Calculated properties

## InAlB2P4 in Pmm2, neutral P vacancy (site 1 of 3), supercell size: 32 atoms
optB88-vdW results
cell spin magnetic moment: 1 μB
highest spin magnetic moment among all atomic sites: 0.200 μB

## Ta3W in P4/mmm, Hf replacing W, substitution level 1/8
HISS results
density of states within about 0.4 eV of the Fermi energy: 0.840 states/eV per atom

## SnPtS3Te in P3m1, N replacing S (site 2 of 3), substitution level 1/12
mBEEF results
remark: doubtful: it includes the strain energy of another functional's geometry
substitutional energy: 3.64 eV

## Lu2CCl2 in R-3m, sheet, 2 layers
PET-OMAD-S+D3(BJ) (machine-learned potential) results
cleavage energy E_cl: 0.45 J/m²

## α-RhBi2 (001), 12.3-Å-thick slab
mBEEF results
density of states within about 0.2 eV of the Fermi energy: 0.496 states/eV per atom

## Sr6AlSb2 (10-10) in P-62m, 14.9-Å-thick slab
DFT-PBEsol results
work function φ: 2.59 eV

## ScPd6Sn2 in P-62m, neutral Sc-on-Pd antisite (13-fold site), 27-atom cell, from the pure elements
DFT-PBEsol results
formation enthalpy: -0.33 eV

## Ta3NbC2N2 in P3m1, neutral N vacancy (next to 1 Nb and 3 Ta), supercell size: 32 atoms
rSCAN results
density of states within about 0.4 eV of the Fermi energy: 0.446 states/eV per atom

## V15Ru in Pm-3m, Fe replacing vanadium (site 4 of 4), substitution level 1/30
OFR2 results
remark: doubtful: it includes the strain energy of another functional's geometry
substitutional energy: -0.44 eV

## In2Ga2Se3Te, neutral Se vacancy (site 2 of 3) in a sheet, 32-atom cell, chemical potentials of the pure elements
r2SCAN+D4+SOC results
remark: doubtful: it includes the strain energy of another functional's geometry
formation enthalpy: 2.42 eV

## Cu2VS4 in P-42m
r2SCAN+D3(BJ) results
density of states within about 0.4 eV of the Fermi energy: 0.622 states/eV per atom

## L12 VRh3, Fe replacing vanadium, 25% Fe-doped
PBEsol+DMFT results
largest screened d-shell local moment in the paramagnetic phase: 2.783 μB
largest unscreened (instantaneous) d-shell local moment: 2.959 μB

## Sc4IrCu2Al in R-3m, Ag replacing Cu, substitution level 1/8
DFT-r2SCAN results
lattice parameter a: 4.635 Å
c: 22.86 Å
average distance from the impurity site to the 14 nearest atoms: 3.070 Å
volume change per atom: 0.997 %

## ZrNbSn in I4/mmm, Si replacing Sn, substitution level 1/10
DFT-r2SCAN results
density of states within about 0.4 eV of the Fermi energy: 0.560 states/eV per atom

## Sc2Pt9Zn in P4/mmm, neutral Pt vacancy (site 1 of 4), supercell size: 24 atoms
HISS results
density of states within about 0.4 eV of the Fermi energy: 0.532 states/eV per atom

## EuCuGa3 (100) in I4mm, 8.4-Å-thick slab
DFT-r2SCAN results
remark: not the ground state
surface energy σ: 1.09 J/m²

## AgNCO in P2_1/m, As replacing C, substitution level 1/8
r2SCAN+D3(BJ) results
cell spin magnetic moment: 1 μB
highest spin magnetic moment among all atomic sites: 0.339 μB

## RbGaP (010) in C2/m, 5.9-Å-thick slab
r2SCAN+SOC results
surface energy σ: 0.40 J/m²

## trigonal Na3InCl6, Te replacing Cl, substitution level 1/24
DFT-HSE06 results
computed maximum bandgap in the neighbourhood of the Fermi energy: 1.656 eV
computed highest occupied to lowest unoccupied eigenvalue gap: 1.540 eV
cell spin magnetic moment: 1 μB
highest spin magnetic moment among all atomic sites: 0.569 μB

## InSiS3 in C2/m, sheet, 1 layer
PBEsol+D3(BJ) results
electron affinity (EA): 4.23 eV

## Mg4La2PtPd (010) in Amm2, 4.3-Å-thick slab
WC results
remark: doubtful: it includes the strain energy of another functional's geometry
surface energy σ: 1.08 J/m²

## K2UO4 in Cmmm, Nb substituting for U, 25% Nb
PBEsol+U results
cell spin magnetic moment: 1 μB
highest spin magnetic moment among all atomic sites: 0.180 μB

## PtCuGa4 in P4/mmm
SevenNet-l3i5 (machine-learned potential) results
remark: without LO-TO splitting
ω_max(Γ): 166 1/cm

## AgCu3Al3 (11-20) in R3m, 5.5-Å-thick slab
DFT (LDA) results
remark: doubtful: the cells may differ in a second way, such as a distortion that only some of them made, so their differences needn't come from the stated change
work function φ: 4.47 eV

## K2Li4LuScSb4 in C2/m
PET-OMat-S (machine-learned potential) results
incompressibility: 26 GPa

## TaMoWAl in I4/mmm
LAK results
density of states within about 0.4 eV of the Fermi energy: 0.771 states/eV per atom

## Pd13Si2 (010) in P-1, 12.0-Å-thick slab
DFT-r2SCAN results
surface energy σ: 1.61 J/m²

## Ga6AlN7 in Cm, neutral Ga-on-N antisite (site 2 of 7), 28-atom cell, from the pure elements
MACE-MPA-0 (machine-learned potential) results
formation enthalpy: 5.24 eV

## Heusler NbNi2Ga (110) in Fm-3m, 8.4-Å-thick slab
DFT-r2SCAN results
average nearest-neighbor distance ⟨d_NN⟩: 2.473 Å
slab thickness d between the centres of the outermost atoms: 6.460 Å
smallest interatomic separation: 2.455 Å

## Th7Te12 in P-6, neutral Te vacancy (site 1 of 4), supercell size: 38 atoms
DFT-r2SCAN results
mean radial displacement of the defect's first coordination shell (positive outward): -0.009 Å
max. displacement of host atoms: 0.194 Å

## Ta3Ir in Pm-3n, Hf substituting for Ta, 1 in 24
DFT-PBEsol results
remark: doubtful
substitutional energy: 0.00 eV

## LaRu2GeP in I4mm, neutral Ru vacancy, supercell size: 25 atoms
rev-vdW-DF2 results
density of states within about 0.4 eV of the Fermi energy: 0.487 states/eV per atom